Calculated properties

Calculations on C49 ZrSi2(151) with r2SCAN meta-GGA yield a surface energy γ of 1.65 J/m2.
With r²SCAN+rVV10, we obtain for the (010) surface of CdZn3Se4 (Pmn21) a surface energy γ of 0.48 J/m2.
With r²SCAN+rVV10, we obtain for telluronevskite (Bi3TeSe2) a formation energy of -0.32 eV per atom.
With HSE06 hybrid DFT, we obtain for post-perovskite CaPtO3 a calculated smallest direct gap of 3.21 eV and a calculated Eg^SOC of 3.14 eV.
Calculations on AlIr2O6 (P321, No. 150) with r2SCAN meta-GGA (remark: the magnetic order is undecided) yield a maximum local magnetic moment of 0.46 μ_B, a saturation magnetization of 0.00 T, a spin polarization ratio at the Fermi energy (absolute value) of 0.00 % and an energy of the lowest non-ferromagnetic order relative to the ferromagnetic state of -3 meV per magnetic atom.
Calculations on Bi7ScSb8O32 (C2) with r2SCAN meta-GGA yield an atomic volume of 13.2 A^3/atom.
With HSE06 hybrid DFT, we obtain for Zr8Ge7TcO32 (C2, No. 5) a calculated bandgap energy of 3.05 eV.
Calculations on Hf5BSb3(11-20) (P63/mcm, No. 193) with r2SCAN meta-GGA yield a work function φ of 4.24 eV.
Calculations on PbCeV2O8 (I-4m2) with r²SCAN+U yield an atomic volume of 14.6 A^3/atom.
Calculations on Hf2Si(312) (I4/mcm, No. 140) with DFT (PBEsol) yield a surface energy γ of 2.41 J/m2.
With r2SCAN meta-GGA, we obtain for AgCuIn2Sn2S8 (Imm2, No. 44) a G of 28 GPa and a modulus of elasticity of 75 GPa.
With HSE06 hybrid DFT, we obtain for titanite-type CaAlTaO5 a calculated bandgap energy of 5.61 eV.
With DD-r²SCANH with spin-orbit coupling, we obtain for Bi2GeO5 (Cmc21, No. 36) a minimum direct energy gap less the fundamental gap with the dielectric-dependent hybrid DD-r²SCANH of 0.17 eV.
With r2SCAN meta-GGA, we obtain for NaLaTiO4 (P4/nmm) a formation energy of -3.24 eV per atom.
With r2SCAN meta-GGA, we obtain for Cu2CdSiSe4 (Pmn21) a r2SCAN-calculated ε_inf of 8.15.
Calculations on Ni6InTe2 (I-4m2, No. 119) with r²SCAN+rVV10 yield an atomic volume of 15.7 A^3/atom.
With r2SCAN meta-GGA, we obtain for MgTa2O6(100) (P42/mnm, No. 136) a surface energy γ of 1.29 J/m2.
Calculations on BaSc2F8 (C2, No. 5) with r²SCAN+rVV10 yield a bulk modulus K of 46 GPa.
With HSE06 hybrid DFT, we obtain for stannite-type Cu2HgSnSe4 a calculated smallest direct gap of 0.30 eV and a calculated Eg^SOC of 0.22 eV. As measured, it has a band gap of 0.17 eV (tetragonal) and a band gap of 0.17 eV (stannite, 300 K, direct).
Calculations on a H_i center in SnS2 (Fd-3m, No. 227) with the study of a defect (r²SCAN, against HSE06's band edges) yield a ΔEf of the defect at midgap under optimal growth conditions for its formation of 0.51 eV.
Calculations on a H_i center in Hg3CdTe4 (P-43m, No. 215) with a hydrogen-like model (on r²SCAN+rVV10's band mass) (remark: a hydrogen-like estimate) yield a depth ΔE of the deepest defect level from the closer of Ec and Ev of 0.00 eV and a depth of the donor charge transition level from the CBM of 0.00 eV.
Calculations on chalcopyrite CdSnAs2 (I-42d, No. 122) with HSE06 hybrid DFT yield a calculated smallest direct gap of 0.27 eV. Experimentally, it has a band gap of 0.26 eV (chalcopyrite).
With r2SCAN meta-GGA, we obtain for Ti5Ge2Si2 (Cmce, No. 64) (remark: the magnetic order is undecided) a magnetization M of 0.10 μB/atom.
With HSE06 hybrid DFT, we obtain for Cd2GeTe4 (I-4, No. 82) a calculated smallest direct gap of 1.28 eV and a calculated Eg^SOC of 0.99 eV.